Computed values

CdBrI, sheet, +0.8% biaxial strain in its plane by PBE0@PBE (remark: doubtful) => ionization energy 7.5 eV
SnGeSe2, sheet, +0.8% uniaxial strain in its plane, at right angles to a shortest lattice vector by DFT (PBE) (remark: doubtful: the k-points may have missed a band edge, or a crossing of bands) => ionization energy 4.4 eV
HgPbSe2, 2D sheet, +1.5% biaxial strain in its plane by DFT (r2SCAN) (remark: doubtful) => ionization energy 6.3 eV
BiSbSe3, 2D sheet by r2SCAN+D3(BJ) (remark: doubtful) => ionization energy 5.8 eV
ZnHgCl4, 2D sheet, on the lattice of HgZnBr4 by DFT (PBEsol) => ionization energy 7.5 eV
MoW2S6, 2D sheet by DFT (PBEsol) => ionization energy 5.8 eV
ScSnSbSe4, sheet by DFT (PBE) (remark: doubtful) => ionization energy 5.0 eV
silicon phosphide (SiP), 2D sheet by rev-vdW-DF2 => ionization energy 6.0 eV
Mo3S4Se2, 2D sheet by hybrid DFT (HSE06) (remark: doubtful) => ionization energy 6.4 eV
copper tungsten sulfide (Cu2WS4), 2D sheet, +4% biaxial strain in its plane by DFT (PBEsol) => ionization energy 5.8 eV
HfSSe, 2D sheet, +0.5% biaxial strain in its plane by DFT-LDA (remark: doubtful) => ionization energy 5.8 eV
Zr4SSe7, 2D sheet by DFT (r2SCAN) => ionization energy 6.1 eV
GeSSe, 2D sheet, on the lattice of SnSSe by DFT-LDA => ionization energy 6.5 eV
tin selenide (SnSe), 2D sheet, -1% biaxial strain in its plane by HSE03 (remark: doubtful: the k-points may have missed a band edge, or a crossing of bands) => ionization energy 4.2 eV
MoWSe4, 2D sheet by DFT (r2SCAN) => ionization energy 5.4 eV
InSbTe3, 2D sheet, -2% uniaxial strain along a shortest lattice vector by DFT (PBE) (remark: doubtful: the cells may differ in a second way, such as a distortion that only some of them made, so their differences needn't come from the stated change) => ionization energy 5.0 eV
rubidium fluoride (RbF), 2D sheet by DFT (PBEsol) => ionization energy 5.6 eV
CdHgBr4, sheet, +0.8% uniaxial strain in its plane, at right angles to a shortest lattice vector by DFT (PBE) => ionization energy 7.1 eV
SnSSe, sheet, +3% biaxial strain in its plane by DFT (PBEsol) => ionization energy 6.4 eV
GeSc2Se4, 2D sheet by rev-vdW-DF2 (remark: doubtful) => ionization energy 5.2 eV
NbWReS6, sheet, +2.4% biaxial strain in its plane by DFT-LDA => ionization energy 5.6 eV
In6TeS5, 2D sheet, +1.5% uniaxial strain along a shortest lattice vector by HSE06@PBE (remark: doubtful) => ionization energy 6.7 eV
chromium(III) chloride (CrCl3), 2D sheet by DFT (PBEsol) => ionization energy 6.5 eV
Pb2SSe, 2D sheet, +1% biaxial strain in its plane by DFT (r2SCAN) => ionization energy 4.5 eV
GeBrI, 2D sheet, +0.5% biaxial strain in its plane by DFT (PBEsol) (remark: doubtful) => ionization energy 6.3 eV
Ge4NH4Cl, 2D sheet by revPBE (remark: doubtful) => ionization energy 4.5 eV
arsenic triselenide (As2Se3), 2D sheet, -1.2% uniaxial strain in its plane, at right angles to a shortest lattice vector by DFT (r2SCAN) => ionization energy 5.4 eV
Sb2Se3, sheet by LAK => ionization energy 5.3 eV
PtHfSSe3, 2D sheet, +1% biaxial strain in its plane by DFT (PBE) (remark: doubtful) => ionization energy 5.4 eV
Pb3CdO4, 2D sheet, +1.6% biaxial strain in its plane by HSE06@PBE (remark: doubtful) => ionization energy 5.1 eV
Ge2SSe, sheet, +1.2% biaxial strain in its plane by HSE06@PBE => ionization energy 5.1 eV
MoSSe, 2D sheet by WC (remark: doubtful) => ionization energy 5.4 eV